Simulation summary

formula & case & method & remark & result \\
\hline
hexagonal La₂O₃ & yttrium at the lanthanum position next to strontium at the lanthanum position, charge -1, atom: O with 1 Y at 2.22 Å, 2 La at 2.33 to 2.42 Å and 1 Sr at 2.45 Å, 2.2 Å from the defect & r2SCAN & - & Bader charge of O (ground state) -1.40 e; change in the Bader charge of O (from the perfect crystal) -0.04 e \\
clean m-ZrO₂(-111) & O atom (bonded to C and Al, and to Zr of the surface) of intact adsorbed AlMe2(OiPr), coverage = 0.75/nm2 & r2SCAN ΔSCF on r2SCAN+rVV10 geometries & its lab check passed, but had no case like this & core-level O 1s binding energy (from the vacuum level of the adsorbate-free surface, calibrated to one measured line) 536.87 eV; core-level O 1s binding-energy shift (relative to the substrate's own line) 1.72 eV; initial-state part of the O 1s shift (relative to the substrate's own line) 0.76 eV; final-state (screening) part of the O 1s shift (relative to the substrate's own line) 0.96 eV \\